Simulation summary

DFT-r2SCAN run on LaPd2Al2 [I4/mmm] finished: number of 5d electrons per lanthanum atom in filled states = 2.0, La 5d-band center vs. EF (occupied states) = -2.21 eV, number of 4f electrons per lanthanum atom in filled states = 0.1, La 4f-band center vs. EF (occupied states) = -1.94 eV, number of 4d electrons per palladium atom in filled states = 9.3, Pd 4d-band center vs. EF (occupied states) = -3.57 eV
r2SCAN+rVV10 run on Gd(OH)2Cl [Pnma] finished: number of 1s electrons per hydrogen atom in filled states = 0.3, occupied H 1s band center relative to the valence band maximum = -5.39 eV, number of 3p electrons per chlorine atom in filled states = 5.5, occupied Cl 3p band center relative to the valence band maximum = -1.42 eV